Calculated properties

Within r²SCAN, Sn-119 Mossbauer data on Sn$_{8}$PdCa$_{2}$ (space group P4/mmm) is found to have a mean isomer shift against CaSnO3 or SnO2 of 2.55 mm/s.
Within r2SCAN+rVV10, La5Se5S (space group C2/m) is found to have a reflectance (450 nm) of 15 %, a reflectance (550 nm) of 16 %, a reflectance (633 nm) of 9 % and a reflectance (650 nm) of 8 %.
Within r²SCAN, Ir-193 Moessbauer spectrometry of Y-Hf-Ti-Ir compound YHfTiIr2 (space group #119) is found to have an isomer shift against Ir metal (Ir) of 2.68 mm/s.
SnZr$_{6}$N (space group R-3) was studied in r²SCAN, where its reflectance (450 nm) equals 50 %, its reflectance (550 nm) equals 52 %, its reflectance (633 nm) equals 54 % and its reflectance (650 nm) equals 54 %.
AlLiSeS (space group Cc) was studied in r²SCAN, where its nearest neighbours (Al–S) equals 2.27 Å, its nearest neighbours (Al–Se) equals 2.39 Å and its nearest neighbours (Li–S) equals 2.45 Å.
Al$_{2}$AuCu$_{2}$PtSc$_{2}$ (space group P-4m2) was studied in r²SCAN, where its interband ε2 (3 eV) equals 8.1 and its interband ε2 (5 eV) equals 8.9.
InMgGd (space group P-62m) was studied in r²SCAN (remark: metallic, and in good metals electrons carry most of the heat), where its bulk over shear modulus equals 1.35, its longitudinal sound speed equals 4.19 km/s, its transverse sound speed equals 2.56 km/s, its mean sound speed equals 2.83 km/s, its Debye temperature equals 284 K and its minimum lattice thermal conductivity equals 0.59 W/(m K).
Within r²SCAN, Ni$_{2}$YGe (space group R-3m) is found to have a states at the Fermi level per eV per atom of its element (Y 4d) of 0.56, a states at the Fermi level per eV per atom of its element (Ni 3d) of 0.52, a states at the Fermi level per eV per atom of its element (Ge 4s) of 0.017 and a states at the Fermi level per eV per atom of its element (Ge 4p) of 0.43.
AlPtSr (space group P2$_{1}$3) was studied in r²SCAN, where its mean Bader basin volume (Sr) equals 20.7 Å³, its mean Bader basin volume (Pt) equals 42.5 Å³ and its mean Bader basin volume (Al) equals 12.6 Å³.
Within r²SCAN, GaCoMn$_{2}$C (space group P4/mmm) is found to have a mean Bader charge (Mn) of 0.78 e, a mean Bader charge (Co) of 0.21 e, a mean Bader charge (Ga) of -0.29 e and a mean Bader charge (C) of -1.48 e.
Within r²SCAN, Mg3Rh3CuGa2 (space group P-62m) is found to have a states at the Fermi level per eV per atom of its element (Rh 4d) of 0.42, a states at the Fermi level per eV per atom of its element (Cu 3d) of 0.035, a states at the Fermi level per eV per atom of its element (Ga 4s) of 0.038 and a states at the Fermi level per eV per atom of its element (Ga 4p) of 0.27.
MnCaO$_{3}$ (space group Imma) was studied in r2SCAN+U, where its hole mass (along a) equals 1.1 m_e and its hole mass (along c) equals 1.3 m_e.
Within r²SCAN, AlPt$_{12}$Sc$_{3}$ (space group P4/mmm) is found to have a mean Bader basin volume (Sc) of 9.1 Å³, a mean Bader basin volume (Pt) of 17.9 Å³ and a mean Bader basin volume (Al) of 5.3 Å³.
scheelite-type MoEuO$_{4}$ was studied in r²SCAN, where its log moment slope with log volume equals -0.01 and its hydrostatic bulk modulus equals 79.9 GPa.
Within r²SCAN, ordered Zn$_{2}$Zr$_{0.5}$Ti$_{0.5}$O$_{4}$ (space group C2/m) is found to have a nearest neighbours (Ti–O) of 1.96 Å, a nearest neighbours (Zn–O) of 1.96 Å and a nearest neighbours (Zr–O) of 2.07 Å.
HgPb$_{6}$Cl$_{12}$ (space group R-3) was studied in r2SCAN+rVV10, where its mean Bader basin volume (Pb) equals 24.7 Å³, its mean Bader basin volume (Hg) equals 43.2 Å³ and its mean Bader basin volume (Cl) equals 31.9 Å³.